RPBE at r²SCAN's lattice gives substitutional nitrogen on the oxygen site in cubic indium(III) oxide (charge -1, C1 symmetry) an average distance between the defect N atom and 4 neighboring In atoms of 2.132 Å.